Simulation summary

As measured, Ir2Si (Pnma) has a density of 17.066 g/cm³ (X-ray). When Ir2Si (Fm-3m, no. 225) is calculated with GGA-PBE, the mass density is 15.21 g/cm^3, the decomposition energy ΔEd (compound minus competing phases) is 46 meV atom⁻¹, the E_coh per atom is 6.88 eV per atom and the density of states at the Fermi level is 0.85 per eV per atom.

We ran r²SCAN on SiAs2O7 (P6_3/m, no. 176) and found that its mass density is 3.75 g/cm^3, its decomposition energy ΔEd (compound minus competing phases) is 49 meV atom⁻¹ and its E_coh per atom is 4.73 eV per atom.